DFT results

When the C_As–H_i center in CuAu-I ordered InGaAs2 (space group #115) (In and Ga in alternate (001) planes (the real alloy is mostly random), charge 0, Cs symmetry) is calculated with r²SCAN (remark: the structure may be metastable in r2SCAN), the C–H bond length at the defect (64-site supercell, single k-point) is 1.107 angstrom and the total spin magnetic moment is 0 μ_B.
We ran r2SCAN+rVV10 on a C atom (bonded to H and 2 C; one of 4 alike) of intact adsorbed HfCp(NMe2)3 on hydroxylated wurtzite ZnO(0001), with 5.6 bridging OH per nm² (coverage 0.92 per nm²) (remark: the slab has an unscreened polarization field; partly dissociated, with a bond stretched by over 18%; a bond of the surface opens) and found that its interatomic distance between bonded C and H atoms is 1.08 angstrom, its shortest C–C bond length is 1.39 angstrom, its longest C–C bond is 1.42 angstrom and its height above the topmost non-hydrogen atom of the adsorbate-free surface is 3.3 angstrom.
We ran r2SCAN+rVV10 on a C atom (in C4H10GaO3; bonded to 2 H, O and C) of the adsorbed product of the step O-GaEt2* + O3 → O-GaEt(CH2CH2-OOOH)* (earlier: GaEt3 binds at O-H and loses Et as C2H6) on hydroxylated (010) surface of β-Ga2O3 with OH densities of 5.8 nm⁻² (terminal) and 5.8 nm⁻² (bridging) (coverage 0.73 per nm²) (remark: the product may have lower forms) and found that its interatomic distance between bonded C and H atoms is 1.09 angstrom, its interatomic distance between bonded C and O atoms is 1.45 angstrom, its C–C bond length is 1.51 angstrom and its height above the topmost non-hydrogen atom of the adsorbate-free surface is 1.8 angstrom.
When a C atom (bonded to 3 H and C; 3.8 Å above the adsorbate-free surface's top heavy atom; one of 2 alike) of intact adsorbed SiH2(NEt2)2 on dried a-SiO2 with strained, exposed Si atoms and 1.4 free OH groups per nm² (coverage 0.69 per nm²) is calculated with r2SCAN+rVV10 (remark: one small patch, and a learned potential made the glass; the surface is metastable, as it has a lower form; at best metastable, as a reacted form is lower), the interatomic distance between bonded C and H atoms is 1.09 angstrom and the C–C bond length is 1.52 angstrom.
When a C atom (in C5H5; bonded to H and 2 C; one of 3 alike) of reacted MgCp2 (turned into C10H10ClMg (with Cl from the slab, on Cl and Si)) on Si0.5Ge0.5(100)-(2×1):Cl with one Cl per dimer atom (coverage 0.82 per nm²) is calculated with r2SCAN+rVV10 (remark: one random arrangement of the alloy; other products may be lower), the interatomic distance between bonded C and H atoms is 1.08 angstrom, the shortest C–C bond length is 1.36 angstrom, the longest C–C bond is 1.45 angstrom and the height above the topmost non-hydrogen atom of the adsorbate-free surface is -0.1 angstrom.
When a C atom (in C5HF6O2, which has no bond to the surface; bonded to H and 2 C) of reacted hexafluoroacetylacetone (enol) (split into C5HF6O2 (with no bond to the surface) and H (on N)) on GaN(0001) with NH3 adsorbed on a quarter of the first-layer Ga atoms and NH2 on all the others (coverage 0.95 per nm²) is calculated with r2SCAN+rVV10 (remark: the slab has an unscreened polarization field; other products may be lower), the interatomic distance between bonded C and H atoms is 1.08 angstrom, the shortest C–C bond length is 1.39 angstrom, the longest C–C bond is 1.41 angstrom and the height above the topmost non-hydrogen atom of the adsorbate-free surface is 3.4 angstrom.
We ran r2SCAN+rVV10 on a C atom (bonded to 2 H, C and S) of intact adsorbed EtSH on non-passivated (11-20) surface of 4H-SiC (coverage 0.93 per nm²) (remark: at best metastable, as a reacted form is lower) and found that its interatomic distance between bonded C and H atoms is 1.09 angstrom, its C–C bond length is 1.51 angstrom, its interatomic distance between bonded C and S atoms is 1.84 angstrom and its height above the topmost non-hydrogen atom of the adsorbate-free surface is 3.0 angstrom.
We ran r2SCAN+rVV10 on a C atom (bonded to H, 2 C and Co, and to Ru of the surface; one of 4 alike) of intact adsorbed CoCp2 on clean Ru(0001) surface (coverage 0.99 per nm²) (remark: may be in another magnetic state) and found that its interatomic distance between bonded C and H atoms is 1.08 angstrom, its shortest C–C bond length is 1.46 angstrom, its longest C–C bond is 1.47 angstrom, its interatomic distance between bonded C and Co atoms is 2.14 angstrom, its C–Ru(surf) bond length is 2.27 angstrom and its height above the topmost non-hydrogen atom of the adsorbate-free surface is 2.2 angstrom.
When a C atom (in C4H12NSi; bonded to 3 H and C; one of 2 alike) of the adsorbed product of the step O-H* + SiH2(NEt2)2 → O-SiH2(NEt2)* + HNEt2 on hydroxylated anatase TiO2(001) slab with 4.7 terminally bound OH per nm² of surface (coverage 0.78 per nm²) is calculated with r2SCAN+rVV10 (remark: the real surface's full reconstruction is left out; the product may have lower forms), the interatomic distance between bonded C and H atoms is 1.09 angstrom, the C–C bond length is 1.52 angstrom and the height above the topmost non-hydrogen atom of the adsorbate-free surface is 3.0 angstrom.
When a C atom (bonded to 3 H and C) of intact adsorbed BuSH on OH-terminated m-ZrO2(-111) (4.5 bridging OH nm⁻²) (coverage 0.75 per nm²) is calculated with r2SCAN+rVV10 (remark: at best metastable, as a reacted form is lower; a bond of the surface opens), the interatomic distance between bonded C and H atoms is 1.09 angstrom, the C–C bond length is 1.52 angstrom and the height above the topmost non-hydrogen atom of the adsorbate-free surface is 2.3 angstrom.
When a C atom (bonded to 2 H, N and C; one of 4 alike) of intact adsorbed Zr(NEtMe)4 on clean c-TaN(100) with a distorted structure (coverage 0.65 per nm²) is calculated with r2SCAN+rVV10 (remark: the thin slab distorts; the surface is metastable, as it has a lower form), the interatomic distance between bonded C and H atoms is 1.10 angstrom, the interatomic distance between bonded C and N atoms is 1.48 angstrom, the C–C bond length is 1.52 angstrom and the height above the topmost non-hydrogen atom of the adsorbate-free surface is 2.4 angstrom.
When a C atom (in C6H18N3Sn; bonded to 3 H and N; one of 6 alike) of reacted Sn(NMe2)4 (split into C6H18N3Sn (on Cu) and C2H6N (on Cu)) on clean Cu(111) surface (coverage 0.67 per nm²) is calculated with r2SCAN+rVV10 (remark: other products may be lower), the interatomic distance between bonded C and H atoms is 1.10 angstrom, the interatomic distance between bonded C and N atoms is 1.44 angstrom and the height above the topmost non-hydrogen atom of the adsorbate-free surface is 3.3 angstrom.
When a C atom (in C4H10AlO; bonded to H, O and 2 C) of the adsorbed product of the step AlMe2(OiPr) → AlMe(OiPr)* + Me* on clean Pt(111) surface (coverage 0.94 per nm²) is calculated with r2SCAN+rVV10 (remark: the program warned about the relaxation's electronic state; the product may have lower forms), the interatomic distance between bonded C and H atoms is 1.10 angstrom, the interatomic distance between bonded C and O atoms is 1.44 angstrom, the shortest C–C bond length is 1.51 angstrom, the longest C–C bond is 1.52 angstrom and the height above the topmost non-hydrogen atom of the adsorbate-free surface is 3.0 angstrom.
When a C atom (bonded to H and 2 C, and to Mo of the surface) of intact adsorbed RuCp2 on clean Mo(110) surface (coverage 0.89 per nm²) is calculated with r2SCAN+rVV10 (remark: partly dissociated, with a bond stretched by over 18%), the interatomic distance between bonded C and H atoms is 1.08 angstrom, the shortest C–C bond length is 1.46 angstrom, the longest C–C bond is 1.47 angstrom, the C–Mo(surf) bond length is 2.14 angstrom and the height above the topmost non-hydrogen atom of the adsorbate-free surface is 2.2 angstrom.
When a C atom (in C9H17N2Zr; bonded to 3 H and N; one of 3 alike) of the adsorbed product of the step O-H* + ZrCp(NMe2)3 → O-Zr(C5H5)(NMe2)2* + HNMe2 on hydroxylated monoclinic HfO2(001), with 7.6 bridging OH per nm² (coverage 0.95 per nm²) is calculated with r2SCAN+rVV10 (remark: the product may have lower forms), the interatomic distance between bonded C and H atoms is 1.09 angstrom, the interatomic distance between bonded C and N atoms is 1.48 angstrom and the height above the topmost non-hydrogen atom of the adsorbate-free surface is 2.1 angstrom.
We ran r2SCAN+rVV10 on a C atom (in C5H4F3O2, which has no bond to the surface; bonded to H and 2 C) of reacted trifluoroacetylacetone (enol) (split into C5H4F3O2 (with no bond to the surface) and H (on N)) on β-Si3N4(0001) slab terminated by 6.0 NH2 and 6.0 NH per square nanometer of surface (coverage 0.67 per nm²) (remark: other products may be lower) and found that its interatomic distance between bonded C and H atoms is 1.08 angstrom, its shortest C–C bond length is 1.40 angstrom, its longest C–C bond is 1.42 angstrom and its height above the topmost non-hydrogen atom of the adsorbate-free surface is 3.3 angstrom.
When a C atom (bonded to H, 2 C and Hf; one of 8 alike) of intact adsorbed Hf(MeCp)2Me(OMe) on Al2O3 (amorphous, 7.2 surface OH per nm²) (coverage 0.45 per nm²) is calculated with r2SCAN+rVV10 (remark: one small patch, and a learned potential made the glass; the surface is metastable, as it has a lower form; a bond of the surface opens), the interatomic distance between bonded C and H atoms is 1.08 angstrom, the shortest C–C bond length is 1.41 angstrom, the longest C–C bond is 1.42 angstrom, the interatomic distance between bonded C and Hf atoms is 2.53 angstrom and the height above the topmost non-hydrogen atom of the adsorbate-free surface is 2.8 angstrom.